Formula; Space group; Case; Method; Remark; Result
single Mg atom on freestanding monolayer h-BN with a single B vacancy whose 3 rim atoms are exchanged for O; -; relaxed adsorbed position, 71 atoms per periodic cell of the sheet; r2SCAN+rVV10; -; "absolute HOMO level on the vacuum scale, atom side -4.51 eV; E_LUMO vs. vacuum level on the side with the atom -1.31 eV"
gas-phase reaction CHCF → CHC + F; -; -; a collision-limit estimate on ωB97M(2)//PBE0-D3(BJ) with Lindemann falloff; not checked against measurements; decadic logarithm of the maximum rate coefficient in s⁻¹ at 300 °C in 100 Pa of N2 -36.0
corundum (Al2O3); -; point defect V_{Al}, charge +1, spin 1, about C1 symmetry, nucleus: Al with 6 O at 1.82 to 1.98 Å, 1.93 Å from the atom with the most spin; DD-PBE0 on HSE06 geometries; the state is in doubt; "²⁷Al quadrupolar coupling constant 3.20 MHz; atomic spin population (Voronoi partitioning) -0.007 electrons"
addition reaction MoOCl3 + SiH4 → Mo(SiH3)(OH)Cl3 in the gas phase; -; -; transition-state theory with Eckart tunneling on CCSD(T)//ωB97X-D3(BJ); "not checked against measurements; may be far slower at low pressure; its basis overbinds saddles with such heavy atoms, so the barrier is probably too low"; "log10(k_∞/cm³ molecule⁻¹ s⁻¹) at 100 °C -35.2; log10(k_∞/cm³ molecule⁻¹ s⁻¹) at 200 °C -30.8; log10(k_∞/cm³ molecule⁻¹ s⁻¹) at 300 °C -27.9; log10(k_∞/cm³ molecule⁻¹ s⁻¹) at 400 °C -25.7"
SiH(CH3)3* → SiH(CH3)2* + CH3* on Mo(110); -; -; RPBE//rev-vdW-DF2; it probably has a faster way to split; energy of the activated complex relative to the reactant in the gas phase 1.62 eV
Sn2Au2Ba; P4/nmm; after r2SCAN structural relaxation; HSE06; -; "specific Sharvin conductance, (001) plane 0.291 ×10¹⁵ S/m²; specific Sharvin conductance, (100) plane 0.538 ×10¹⁵ S/m²; specific Sharvin conductance, (110) plane 0.522 ×10¹⁵ S/m²; specific Sharvin conductance, (101) plane 0.519 ×10¹⁵ S/m²; specific Sharvin conductance, (111) plane 0.511 ×10¹⁵ S/m²"
amorphous SiO2 surface with 4.1 OH groups per nm²; -; "band of the rock of CH3 bonded to N (mixed with the antisymmetric deformation of CH3 bonded to N; the highest in wavenumber of 3 such; 2 modes per cell) at the reacting site before the step O-H* + O-Hf(C5H5)(NMe2)2* → (O)2Hf(C5H5)(NMe2)* + HNMe2 (earlier: HfCp(NMe2)3 binds at O-H and loses NMe2 as HNMe2), A_cell = 1.5 nm²"; r2SCAN+rVV10; "such values missed their lab check in r2SCAN+rVV10; one small patch, and a learned potential made the glass"; "lowest harmonic frequency in the band 1255 cm^-1; ω_harm (highest mode of the band) 1281 cm^-1"
wurtzite GaN; P6_3mc; point defect Pt_{i}, total magnetization (μB): 0 for q = +4, 1 for q = +3; HSE06; one charge is never the lowest (negative U); "(4+/3+) CTL above the VBM 0.21 eV; (4+/3+) CTL below the CBM 3.00 eV"
amorphous In-Ga oxide (In:Ga = 1:2); -; "O atom (bonded to 2 In and 2 Ga; 3.89 Å from the defect) at interstitial H (charge -1; as H on metal; nearest metals In at 1.8 Å, Ga at 1.9 Å, Ga at 3.2 Å, In at 3.3 Å and Ga at 3.7 Å)"; HSE06 on r2SCAN geometries; "such values missed their lab check; a learned potential made the glass; usually not the lowest form at this charge"; ¹⁷O QCC (C_Q) -2.80 MHz
clean Si(100)-p(2×2) buckled-dimer surface after addition of 5.1 F atoms per nm²; -; recoil ejection of F from the surface, topmost F, bonded to 1 surface Si atom, initial velocity along the outward normal, 1.18 nm² supercell, T = 0 K; r2SCAN molecular dynamics; this method missed its lab check on differences between elements' cohesive energies; "recoil ejection threshold 6.78 eV; E_th(recoil)/E_removal(frozen atoms) 1.19"
the reactant complex of the gas-phase oxidative addition Ru(CH3)Cp(CO) + Si2H6 → Ru(SiH3)2(CH3)Cp(CO); -; singlet; PBE0-D3(BJ)//ωB97X-D3(BJ); not checked against measurements; ΔH_298 with respect to the isolated reactants -167.2 kJ mol⁻¹
gaseous SnMe2Br2; -; name: dibromodimethyltin; binary-encounter-Bethe (BEB) theory on Hartree-Fock orbitals with an ωB97M-V threshold; not checked against measurements; "electron-impact TICS at 12 eV 0.660 Å²; electron-impact TICS at 15 eV 3.08 Å²; electron-impact TICS at 20 eV 7.36 Å²; electron-impact TICS at 30 eV 12.8 Å²; electron-impact TICS at 50 eV 16.8 Å²; electron-impact TICS at 70 eV 17.1 Å²"
OH-terminated amorphous TiO2 (4.1 OH nm⁻²); -; "reaction O-[C3H9Si]* + HfCl4 → O-HfCl3* + [C3H9Si]Cl at a full inhibitor layer of (dimethylamino)trimethylsilane (bound by SiMe3(NMe2) + H* → SiC3H9* + C2H7N; 3.4 per nm²), lateral cell area 1.46 nm², under 10 Pa of gas"; transition-state theory on rev-vdW-DF2//r2SCAN+rVV10; "not checked against measurements; from a constrained structure, not a true saddle; one patch of a glass that a learned potential made; the top may be a constrained point on the way into the layer; with estimated vibrations"; "Arrhenius activation energy at 250 °C, relative to the adsorbed state 0.63 eV; log10 of the rate constant from the adsorbed state in s⁻¹ at 250 °C 6.0; log10 of the reactive sticking probability at 250 °C -7.7"
wurtzite AlN; -; N_{i}–H_{i} center, charge +1, spin 1/2, about C1 symmetry, nucleus: Al with 4 N at 1.84 to 1.88 Å, 1.86 Å from the atom with the most spin; HSE06; -; "²⁷Al quadrupolar coupling constant 7.92 MHz; EFG asymmetry (V_xx − V_yy)/V_zz 0.72; atomic spin population (Voronoi partitioning) -0.002 electrons; s-projected spin magnetization within the atom's PAW sphere -0.003 electrons; l = 1 component of the spin population in the atom's PAW sphere -0.005 electrons; d contribution to the site's PAW-sphere spin magnetisation 0.002 electrons"
self-trapped holes (a peroxide at charge +2) in amorphous In-Ga-Zn oxide (In:Ga:Zn = 1:2:1); -; mean over sites at the top of the valence band, Fermi level at the conduction band minimum, against the perfect film; HISS; "a learned potential made the glass; not checked against measurements, and a related check on crystals missed"; E^f (q = +2) 4.59 eV
Nb; Im-3m; free-standing 1.17 nm thick (110) film, 5 atomic layers; r²SCAN; this method missed its lab check on elements' work functions; work function 4.59 eV
gas-phase reaction Ge(guan)2 → Ge(guan) + guan; -; guan: N,N'-diisopropyl-2-dimethylamidoguanidinato; a collision-limit estimate on r2SCAN-D4//PBE0-D3(BJ); not checked against measurements; "upper limit of log10 k∞ (k∞ in s⁻¹) at 200 °C -7.3; upper limit of log10 k∞ (k∞ in s⁻¹) at 300 °C -2.3; upper limit of log10 k∞ (k∞ in s⁻¹) at 400 °C 1.3"
NbAs; I41md; free-standing 2.36 nm thick (001) film, 16 atomic layers, unlike faces with the top one Nb-terminated; PBEsol on rescaled r2SCAN geometries; this method missed its lab check on elements' work functions; (Φ_top + Φ_bottom)/2 4.48 eV
gaseous NiCl2(py)⁻; -; doublet, anion of: dichloro(pyridine)nickel; ωB97X-D3(BJ); -; zero-point vibrational energy 2.531 eV
CaAl4; I4/mmm; 0.2 at.% Ca-rich; RPBE + transition-state theory with r2SCAN vibrations; "the same calculation in r2SCAN missed its lab check on diffusion in compounds; a lower path may exist"; "E_a(Al, ⊥ c, 300 °C) for net transport, non-tracer 0.35 eV; log10 D of Al (D in cm²/s, net transport, not tracer) at 100 °C, perpendicular to the c axis -8.8; log10 D of Al (D in cm²/s, net transport, not tracer) at 300 °C, perpendicular to the c axis -7.2; log10 D of Al (D in cm²/s, net transport, not tracer) at 400 °C, perpendicular to the c axis -6.7"
the gas-phase reaction WF6(AsH3) → WF6 + AsH3; -; -; CCSD(T)//PBE0-D3(BJ); a ligand is only loosely held; bond-breaking enthalpy at 298 K 1.0 kJ mol⁻¹
AlRu; Pm-3m; under uniaxial compression along [100], all other stress components relaxed; r²SCAN; "the structure may change to another form before the highest stress; past the first instability in r2SCAN"; interatomic distance of the Ru-Ru neighbours stretched most by the load at 30% strain in compression 3.561 angstrom
isolated Ti⁰–Mo⁰ atom pair; -; lowest-energy electronic solution found, classical scattering integral over the repulsive part of the pair potential, energy as E_CM; scalar-relativistic r2SCAN; not checked against measurements; "σ_MT(E = 100 eV) 3.62 Å²; σ_MT(E = 300 eV) 2.36 Å²; σ_MT(E = 1000 eV) 1.33 Å²; σ_MT(E = 3000 eV) 0.666 Å²"
monoclinic HfO2; P21/c; Fe on Hf's site, net spin 5 μB at charge +1 and 4 μB at charge 0; DD-r2SCAN; the spin is unsure; "generalized coordinate change ΔQ, charge states +1/0 3.43 amu^½ Å; maximum ionic displacement between the +1 and 0 charge states 0.22 angstrom"